We ran DFT-HSE06 on Ni replacing Al (Ni<sub>Al</sub>) in zincblende aluminium arsenide (in its lowest form at each charge) (remark: not checked against measurements) and found that its thermodynamic transition level ε(0/-1) relative to the valence band maximum at a hydrostatic volumetric strain of -1.5% is 0.486 eV, its thermodynamic transition level ε(0/-1) relative to the valence band maximum at a hydrostatic volumetric strain of +1.5% is 0.441 eV, its charge transition level ε(0/-1) relative to the VBM at -2% biaxial strain in the (001) plane, most favorable defect orientation is 0.409 eV, its charge transition level ε(0/-1) relative to the VBM at +2% biaxial strain in the (001) plane, most favorable defect orientation is 0.277 eV, its CTL (0/-1) from the valence band edge at -1% strain, [110] uniaxial loading, most favourable orientation is 0.400 eV and its CTL (0/-1) from the valence band edge at +1% strain, [110] uniaxial loading, most favourable orientation is 0.401 eV.
We ran DFT-HSE06 on a defect pair of N replacing O and Mg replacing Sc (N<sub>O</sub>–Mg<sub>Sc</sub>) in cubic scandium sesquioxide (in its lowest form at each charge) (remark: the supercell may bias an open shell's anisotropy; not checked against measurements) and found that its thermodynamic transition level ε(+2/+1) relative to the valence band maximum at a hydrostatic volumetric strain of -1.5% is 2.089 eV, its thermodynamic transition level ε(+2/+1) relative to the valence band maximum at a hydrostatic volumetric strain of +1.5% is 2.223 eV, its charge transition level ε(+2/+1) relative to the VBM at +2% biaxial strain in the (001) plane, most favorable defect orientation is 2.146 eV, its CTL (+2/+1) from the valence band edge at -1% strain, [110] uniaxial loading, most favourable orientation is 2.104 eV and its CTL (+2/+1) from the valence band edge at +1% strain, [110] uniaxial loading, most favourable orientation is 2.151 eV.
When a defect pair of P replacing N and Be replacing Ga (P<sub>N</sub>–Be<sub>Ga</sub>) in alpha-gallium mononitride (in its lowest form at each charge) is calculated with DFT-HSE06 (remark: not checked against measurements), the thermodynamic transition level ε(+1/0) relative to the valence band maximum at a hydrostatic volumetric strain of -1.5% is 0.805 eV, the thermodynamic transition level ε(+1/0) relative to the valence band maximum at a hydrostatic volumetric strain of +1.5% is 0.846 eV, the (+1/0) charge transition level above the VBM at -2% biaxial strain in the (001) plane is 0.841 eV, the (+1/0) charge transition level above the VBM at +2% biaxial strain in the (001) plane is 0.716 eV, the CTL (+1/0) from the valence band edge at -1% strain, [100] uniaxial loading, most favourable orientation is 0.896 eV and the CTL (+1/0) from the valence band edge at +1% strain, [100] uniaxial loading, most favourable orientation is 0.889 eV.
We ran DFT-HSE06 on a defect pair of a F interstitial defect and Ti replacing Zr (F<sub>i</sub>–Ti<sub>Zr</sub>) in m-zirconium(IV) oxide (in its lowest form at each charge) (remark: the supercell may bias an open shell's anisotropy; not checked against measurements) and found that its thermodynamic transition level ε(-1/-2) relative to the valence band maximum at a hydrostatic volumetric strain of -1.5% is 3.988 eV, its thermodynamic transition level ε(-1/-2) relative to the valence band maximum at a hydrostatic volumetric strain of +1.5% is 3.879 eV, its (-1/-2) charge transition level above the VBM at -2% biaxial strain in the (001) plane is 4.141 eV, its (-1/-2) charge transition level above the VBM at +2% biaxial strain in the (001) plane is 3.770 eV, its thermodynamic transition level ε(-1/-2) relative to the valence band maximum, uniaxial stress along [100] giving -1% strain is 3.980 eV and its thermodynamic transition level ε(-1/-2) relative to the valence band maximum, uniaxial stress along [100] giving +1% strain is 3.863 eV.
When N on O's site next to Zr on La's site in hexagonal La2O3 (P-3m1) (in its lowest form at each charge) is calculated with DFT-HSE06 (remark: the supercell may bias an open shell's anisotropy; its two charges lie on unlike sites or axes; not checked against measurements), the thermodynamic transition level ε(+3/0) relative to the valence band maximum at a hydrostatic volumetric strain of -1.5% is 2.018 eV, the thermodynamic transition level ε(+3/0) relative to the valence band maximum at a hydrostatic volumetric strain of +1.5% is 2.073 eV, the (+3/0) charge transition level above the VBM at -2% biaxial strain in the (001) plane is 1.937 eV, the (+3/0) charge transition level above the VBM at +2% biaxial strain in the (001) plane is 2.063 eV, the CTL (+3/0) from the valence band edge at -1% strain, [100] uniaxial loading, most favourable orientation is 2.011 eV and the CTL (+3/0) from the valence band edge at +1% strain, [100] uniaxial loading, most favourable orientation is 2.045 eV.
When a defect pair of La replacing Hf and La replacing Hf (La<sub>Hf</sub>–La<sub>Hf</sub>) in hafnium(IV) oxide (Pca2<sub>1</sub>) (in its lowest form at each charge) is calculated with DFT-HSE06 (remark: the pair may not be bound; its two charges lie on unlike sites or axes; not checked against measurements), the thermodynamic transition level ε(0/-2) relative to the valence band maximum at a hydrostatic volumetric strain of -1.5% is 1.060 eV, the thermodynamic transition level ε(0/-2) relative to the valence band maximum at a hydrostatic volumetric strain of +1.5% is 1.008 eV, the (0/-2) charge transition level above the VBM at -2% biaxial strain in the (001) plane is 1.036 eV, the (0/-2) charge transition level above the VBM at +2% biaxial strain in the (001) plane is 1.007 eV, the thermodynamic transition level ε(0/-2) relative to the valence band maximum, uniaxial stress along [100] giving -1% strain is 1.021 eV and the thermodynamic transition level ε(0/-2) relative to the valence band maximum, uniaxial stress along [100] giving +1% strain is 1.038 eV.
When a defect pair of a H interstitial defect and Mg replacing B (H<sub>i</sub>–Mg<sub>B</sub>) in zincblende boron nitride (in its lowest form at each charge) is calculated with DFT-HSE06 (remark: a charge isn't stable at this strain; not checked against measurements), the thermodynamic transition level ε(+1/0) relative to the valence band maximum at a hydrostatic volumetric strain of -1.5% is -0.023 eV, the thermodynamic transition level ε(+1/0) relative to the valence band maximum at a hydrostatic volumetric strain of +1.5% is -0.021 eV, the charge transition level ε(+1/0) relative to the VBM at -2% biaxial strain in the (001) plane, most favorable defect orientation is -0.077 eV, the charge transition level ε(+1/0) relative to the VBM at +2% biaxial strain in the (001) plane, most favorable defect orientation is -0.148 eV, the CTL (+1/0) from the valence band edge at -1% strain, [110] uniaxial loading, most favourable orientation is -0.076 eV and the CTL (+1/0) from the valence band edge at +1% strain, [110] uniaxial loading, most favourable orientation is -0.049 eV.
We ran DFT-HSE06 on Be on Ga's site next to a vacancy of O in β-Ga2O3 (C2/m) (in its lowest form at each charge) (remark: its two charges lie on unlike sites or axes; not checked against measurements) and found that its thermodynamic transition level ε(+1/-1) relative to the valence band maximum at a hydrostatic volumetric strain of -1.5% is 3.584 eV, its thermodynamic transition level ε(+1/-1) relative to the valence band maximum at a hydrostatic volumetric strain of +1.5% is 3.543 eV, its (+1/-1) charge transition level above the VBM at -2% biaxial strain in the (001) plane is 3.651 eV, its (+1/-1) charge transition level above the VBM at +2% biaxial strain in the (001) plane is 3.387 eV, its thermodynamic transition level ε(+1/-1) relative to the valence band maximum, uniaxial stress along [100] giving -1% strain is 3.638 eV and its thermodynamic transition level ε(+1/-1) relative to the valence band maximum, uniaxial stress along [100] giving +1% strain is 3.490 eV.